Simulation summary

| Formula | Space group | Case | Theory | Remark | Result |
|---|---|---|---|---|---|
| BaLaCo$_{2}$O$_{5}$ | P4/mmm | - | HSE06 | - | magnetic moment 0.8 μB per atom |
| Y$_{6}$RhZn | C2/m | - | r²SCAN | - | density of states within about 0.4 eV of the Fermi level 1.164 states/eV per atom |
| Zn$_{3}$Se$_{2}$Te | Cc | (010) surface plane, 18.4 Å film | GGA-PBEsol | - | electron affinity 4.0 eV |
| WPt$_{5}$ | R32 | (10$\bar{1}$0) surface plane, 5.5 Å film | LDA | - | work function 5.2 eV |
| ordered In$_{0.75}$Al$_{0.25}$P | I$\bar{4}$2m | neutral Al$_{i}$, 32-atom cell | GGA-PBEsol | - | largest shift of a host atom 0.181 Å |
| LaPdAuSn$_{2}$ | P2$_{1}$/m | (010) surface plane, 9.2 Å film | r2SCAN+D3(BJ)-ATM | - | density of states within about 0.2 eV of the Fermi level 0.533 states/eV per atom |
| Sn$_{5}$GeSe$_{6}$ | C2/m | (010) surface plane, 12.5 Å film | MACE-MPA-0 (machine-learned potential) | - | surface energy 0.1 J/m² |
| Cd$_{4}$ZnHgSe$_{5}$Te | Cm | - | PET-MAD-S 1.6 (machine-learned potential) | - | bulk modulus 47 GPa |
| MgSbSe2I | C2/m | (100) surface, 13.2 Å film | GGA-PBEsol | - | ionization energy 5.4 eV |
| α-V2O5 | Pmmn | Mg substituting for V, 1 in 8 | GGA-PBEsol | doubtful: the cell's symmetry or starting geometry may have kept it from a lower structure | net spin moment of the cell 3 μB; largest spin moment on one atom 1.694 μB |
| InSiS$_{3}$ | P$\bar{3}$1m | - | r2SCAN+D3(BJ) | - | elastic constant C33 34.55 GPa; elastic constant C44 6.97 GPa; Poisson's ratio (Hill average) 0.265 |
| Fe4Pt2Pd2Ni | - | (100) film, about 11 Å thick (on the ordered crystal's own axes) | GGA-PBEsol | - | work function 4.6 eV |
| CoNi | C2/m | (001) surface plane, 15.1 Å film | vdW-DF-cx | doubtful: it includes the strain energy of another functional's geometry | surface energy 3.0 J/m² |
| Mn$_{2}$Fe$_{3}$Pd$_{3}$Ni$_{2}$ | P4mm | Pt$_{Ni}$ (next to 4 Fe, 4 Mn and 4 Ni), 25% Pt | AM05 | not the ground state | density of states within about 0.4 eV of the Fermi level 0.912 states/eV per atom; spin polarisation near the Fermi level -43.84 %; net spin moment of the cell 36.44 μB; largest spin moment on one atom 3.624 μB |
| Rh$_{4}$InSn$_{6}$ | I$\bar{4}$2m | (001) surface plane, 14.5 Å film | WC | doubtful: it includes the strain energy of another functional's geometry | surface energy 1.1 J/m² |
| Ti$_{3}$MoSi$_{4}$ | Pmmm | neutral Va$_{Mo}$, 32-atom cell | GGA-PBEsol | - | density of states within about 0.4 eV of the Fermi level 0.660 states/eV per atom |
| KCl$_{3}$ | P$\bar{1}$ | (001) surface plane, 7.6 Å film | r²SCAN | - | mean distance to the nearest neighbour 2.475 Å; distance between the film's outermost nuclei 6.785 Å; shortest distance between two atoms 2.117 Å |
| YMnAu$_{4}$ | - | (110) slab, about 8 Å thick | GGA-PBEsol | - | work function 4.2 eV |
| ordered Hf$_{0.25}$Zr$_{0.75}$S$_{2}$ | R$\bar{3}$m | - | HSE12 | - | computed band gap 2.0 eV |
| HfNiGe | Pnma | - | HSE12s | - | density of states within about 0.4 eV of the Fermi level 0.200 states/eV per atom |
| Ti$_{2}$ZnSn | I4/mmm | (100) surface plane, 8.0 Å film | rev-vdW-DF2 | doubtful: it includes the strain energy of another functional's geometry | surface energy 1.5 J/m² |
| LaCu$_{2}$Al$_{3}$ | P6/mmm | Pd$_{Cu}$, 1 in 18 | r²SCAN | - | substitution energy -1.3 eV |
| Co$_{7}$Cu | Fm$\bar{3}$m | Au$_{Cu}$, 1 in 4 | GGA-PBEsol | - | substitution energy 0.5 eV |
| CeS$_{2}$ | P4/nmm | (100) surface plane, 8.0 Å film | BEEF-vdW | doubtful: it includes the strain energy of another functional's geometry | surface energy 0.3 J/m² |
| CoNiCu$_{5}$ | I4mm | Fe$_{Ni}$, 1 in 5 | GGA-PBEsol | - | density of states within about 0.4 eV of the Fermi level 0.602 states/eV per atom; spin polarisation near the Fermi level -37.70 %; net spin moment of the cell 12.06 μB; largest spin moment on one atom 2.506 μB |
| TaPt$_{2}$ | I4/mmm | (001) surface plane, 12.6 Å film | r²SCAN | - | surface energy 2.4 J/m² |
| FeCo$_{2}$Ni$_{2}$ | I4mm | - | EAM (force field) | - | bulk modulus 164 GPa |
| RhPt$_{3}$ | I4/mmm | - | r²SCAN | - | density of states within about 0.4 eV of the Fermi level 1.556 states/eV per atom |
| Rb$_{3}$CrF$_{6}$ | Fm$\bar{3}$m | - | GGA-PBEsol | - | largest spin moment on one atom 2.495 μB |
| FeSi-type PdAl | - | vanadium at the Pd position, 3.12% V | r²SCAN | doubtful | density of states within about 0.4 eV of the Fermi level 0.236 states/eV per atom |
| V2Ru3Ir3 | P-6m2 | Au substituting for Ir, 1 in 9 | GGA-PBEsol | - | density of states within about 0.4 eV of the Fermi level 0.981 states/eV per atom |
| CdZn$_{5}$S$_{3}$Se$_{3}$ | R3 | neutral Va$_{S}$ (site 1 of 3), 24-atom cell | ωB97X | - | computed widest gap near the Fermi level 6.813 eV; computed gap between filled and empty levels 6.813 eV |